First-principles data

cubic In$_4$AsN$_3$ (space group P$\bar{4}$3m) / PBEsol / shear modulus (Hill average): 36.28 GPa / Young's modulus (Hill average): 97.48 GPa / elastic constant C11: 134.8 GPa / elastic constant C12: 88.15 GPa / elastic constant C44: 48.76 GPa / Poisson's ratio (Hill average): 0.343
tetragonal ordered Ga$_{0.5}$Al$_{0.5}$P (space group P$\bar{4}$m2) / LDA / shear modulus (Hill average): 52.51 GPa / Young's modulus (Hill average): 131.7 GPa / elastic constant C11: 169.4 GPa / elastic constant C12: 34.19 GPa / elastic constant C13: 64.99 GPa / elastic constant C33: 137.4 GPa
hexagonal Mn$_3$Ni$_3$AsP$_2$ (space group P$\bar{6}$) / MACE-MPA-0 (machine-learned potential) / shear modulus (Hill average): 72.45 GPa / Young's modulus (Hill average): 180.9 GPa / elastic constant C11: 223.9 GPa / elastic constant C12: 55.26 GPa / elastic constant C13: 85.94 GPa / elastic constant C33: 176.7 GPa
hexagonal ordered Ta$_{0.5}$Nb$_{0.5}$C (space group P$\bar{6}$m2) / PET-OMAD-S (machine-learned potential) / shear modulus (Hill average): 77.90 GPa / Young's modulus (Hill average): 210.9 GPa / elastic constant C11: 316.8 GPa / elastic constant C12: 273.3 GPa / elastic constant C13: 86.57 GPa / elastic constant C33: 650.8 GPa
monoclinic Ga$_6$NP$_2$As$_3$ (space group Cm) / PET-MAD-S 1.6 (machine-learned potential) / shear modulus (Hill average): 48.59 GPa / Young's modulus (Hill average): 120.9 GPa / Poisson's ratio (Hill average): 0.244 / Vickers hardness (empirical estimate): 7.337 GPa / longitudinal speed of sound in a polycrystal: 5.343 km/s / transverse speed of sound in a polycrystal: 3.108 km/s
rhombohedral CsRbO$_6$Cl$_2$ (space group R3m) / MACE-MPA-0 (machine-learned potential) / shear modulus (Hill average): 6.52 GPa / Young's modulus (Hill average): 16.87 GPa / elastic constant C11: 37.76 GPa / elastic constant C12: 14.23 GPa / elastic constant C13: 13.48 GPa / elastic constant C33: 9.97 GPa
orthorhombic Co$_4$HfZrSi$_3$Ge (space group Amm2) / MACE-MPA-0 (machine-learned potential) / shear modulus (Hill average): 91.26 GPa / Young's modulus (Hill average): 234.3 GPa / highest zone-centre vibration of the computed cell: 445.9 cm⁻¹ / energy of mixing from Co4HfZrSi4 and Co4HfZrGe4 in the Cmmm structure: 0.41 meV/atom / Poisson's ratio (Hill average): 0.284 / longitudinal speed of sound in a polycrystal: 6.155 km/s
BiSbSeTe2 (space group R3m) / PET-OMat-S+D3(BJ) (machine-learned potential) / shear modulus (Hill average): 22.04 GPa / Young's modulus (Hill average): 56.62 GPa / elastic constant C11: 82.02 GPa / elastic constant C12: 25.85 GPa / elastic constant C13: 33.04 GPa / elastic constant C33: 52.44 GPa
tetragonal MoNi (space group P4/nmm) / EAM (force field) (remark: doubtful: it relaxed to a cell whose proportions differ from the given one's by over 8%) / shear modulus (Hill average): 77.27 GPa / Young's modulus (Hill average): 198.8 GPa / elastic constant C11: 253.2 GPa / elastic constant C12: 123.2 GPa / elastic constant C13: 117.0 GPa / elastic constant C33: 191.4 GPa
AlIn5P2As3Sb (space group P1) / PET-MAD-S 1.6 (machine-learned potential) / shear modulus (Hill average): 27.93 GPa / Young's modulus (Hill average): 72.26 GPa / highest zone-centre vibration of the computed cell: 390.7 cm⁻¹ / energy of mixing from Al6P2As3Sb and In6P2As3Sb in the Cm structure: -3.175 meV/atom / Poisson's ratio (Hill average): 0.294 / Vickers hardness (empirical estimate): 4.217 GPa
orthorhombic Si$_3$Ge$_2$Sn (space group Imm2) / PBE / shear modulus (Hill average): 46.50 GPa / Young's modulus (Hill average): 113.5 GPa / Poisson's ratio (Hill average): 0.220 / Vickers hardness (empirical estimate): 7.021 GPa / longitudinal speed of sound in a polycrystal: 5.663 km/s
orthorhombic NbWGe$_2$Si$_2$ (space group Amm2) / MACE-MPA-0 (machine-learned potential) / shear modulus (Hill average): 132.3 GPa / Young's modulus (Hill average): 320.5 GPa / Poisson's ratio (Hill average): 0.211 / longitudinal speed of sound in a polycrystal: 6.375 km/s / transverse speed of sound in a polycrystal: 3.858 km/s / elastic Debye temperature: 516.1 K
half-Heusler TiNiSi / MACE-MPA-0 (machine-learned potential) / shear modulus (Hill average): 70.73 GPa / Young's modulus (Hill average): 182.0 GPa / elastic constant C11: 221.0 GPa / elastic constant C12: 102.5 GPa / elastic constant C44: 79.65 GPa / Poisson's ratio (Hill average): 0.286
monoclinic YTaBr$_4$Cl$_4$ (space group P2) / SevenNet-l3i5+D3(BJ) (machine-learned potential) / shear modulus (Hill average): 5.05 GPa / Young's modulus (Hill average): 13.34 GPa / highest zone-centre vibration of the computed cell: 400.1 cm⁻¹ / energy of mixing from YTaCl8 and YTaBr8 in the P2 structure: -6.687 meV/atom / Poisson's ratio (Hill average): 0.320
WPN (space group P3m1) / PBE / shear modulus (Hill average): 146.9 GPa / Young's modulus (Hill average): 366.4 GPa / energy of mixing from WN2 and WP2 in the P-6m2 structure: -50.07 meV/atom / Poisson's ratio (Hill average): 0.247 / longitudinal speed of sound in a polycrystal: 6.551 km/s / transverse speed of sound in a polycrystal: 3.799 km/s
rhombohedral Cs$_8$BaPbBr$_{12}$ (space group R$\bar{3}$) / PET-OMat-S (machine-learned potential) / shear modulus (Hill average): 4.73 GPa / Young's modulus (Hill average): 12.15 GPa / highest zone-centre vibration of the computed cell: 121.0 cm⁻¹ / Poisson's ratio (Hill average): 0.283 / longitudinal speed of sound in a polycrystal: 2.027 km/s / transverse speed of sound in a polycrystal: 1.115 km/s